Simulation summary

- HfMoZnZr [P4mm, #99], (110)-oriented surface, thickness t = 11.9 Å: MACE-MPA-0 (machine-learned potential) specific surface energy 1.81 J m-2
- CdSiP2 (cadmium silicon diphosphide) [I-42d, #122], (110)-oriented surface, thickness t = 18.0 Å: PET-OMAD-S (machine-learned potential) specific surface energy 0.81 J m-2
- Cu4Ni3 [C2/m, #12], (100)-oriented surface, thickness t = 5.4 Å: PET-OMat-S (machine-learned potential) specific surface energy 2.07 J m-2
- LaPRh [P63/mmc, #194], (11-20)-oriented surface, thickness t = 8.2 Å: r²SCAN specific surface energy 1.40 J m-2